DFT results

Heusler Co2MnGa [Fm-3m] | DFT (PBEsol) | average volume per atom: 11.1 A^3/atom
ReMo3S8 [Pmm2], neutral Re on the Mo site (Re_Mo) (site 1 of 3), 24-atom cell, from the pure elements | DFT (PBE) (remark: doubtful: it includes the strain energy of another functional's geometry) | formation energy E_f: 1.51 eV
NbSiC2 [R3m], Bi on the Si site (Bi_Si), 1 in 7 | PET-MAD-S 1.6 (machine-learned potential) | substitutional energy: 3.59 eV
SnGe2Te3 [Cm] | HSE03 | computed band gap: 0.46 eV
Zn5Mg2O7 [R3m], neutral vacant Zn site (Va_Zn) (site 3 of 5), 42-atom cell, from the pure elements | DFT (PBEsol) | formation energy E_f: 5.53 eV
SiC [Ama2] | PET-OMat-S (machine-learned potential) | ΔE_f: 0.70 eV atom⁻¹ [observed: SiC (3C, F-43m): formation enthalpy = -62.7 kJ/mol (298 K)]
ScAlN2 [P3m1] | HSE06 hybrid DFT | computed minimum direct band gap: 4.494 eV
GaInSbAs [R3m], Cd on the In site (Cd_In), 1 in 7 | SCAN (remark: doubtful: it includes the strain energy of another functional's geometry) | substitutional energy: 0.38 eV
AlGaSr [P-6m2] | PBEsol+D3(BJ) | electronic density of states near the Fermi level (within about 0.4 eV): 0.518 states/eV per atom
3R-MoSSe [R3m] | MACE-MPA-0+D3(BJ) (machine-learned potential) | average volume per atom: 18.6 A^3/atom
BiAgS2 (11-20) surface [R-3m], 8.3 Å film | DFT (PBE) | ionization energy: 5.14 eV
WHfC (11-20) surface [P3m1], 6.2 Å film | PET-OMat-S (machine-learned potential) | surface formation energy: 2.79 J/m²
Al6CuNi5 (010) surface [Cmmm], 12.2 Å film | DFT (PBEsol) | surface formation energy: 1.79 J/m²
1T-PtSSe, neutral S self-interstitial (S_i), 27-atom cell | PBE+D3(BJ) | largest displacement of a host atom: 1.642 Å
theta-TaN [P-6m2], (11-20) surface, 8.8 Å film | DFT (PBEsol) | electronic density of states near the Fermi level (within about 0.2 eV): 0.508 states/eV per atom
Zn3HgCd4Te8 [C2] | DFT (PBEsol) | mass per unit volume: 6.103 g/cm3 | mean NN distance: 2.687 Å | lattice parameter a: 8.977 Å | b: 12.61 Å | cell parameter along the c axis: 8.976 Å | β (conventional cell): 90.01 deg